Simulation summary

oxygen migration along O–Si⁴⁺–O in amorphous SiO2 (model B, site 32, Si–O–Si angles of 129° and 137°) by HSE06 (VASP, on relaxed structures) → final-state energy relative to the initial state of the hop 0.150 eV
Si hopping along Si³⁺-O-Si⁴⁺ in amorphous SiO2 with an oxygen vacancy (across 4: Si-O-Si 119°) by r2SCAN (VASP, relaxed, arrangements: 6, force limit: 0.02) → final-state energy relative to the initial state of the hop 0.120 eV